First-principles data

We ran GGA-PBEsol on GaBAs₂ (space group R3m) and found that its unit-cell edge length a is 3.691 angstrom and its c lattice constant is 18.48 angstrom.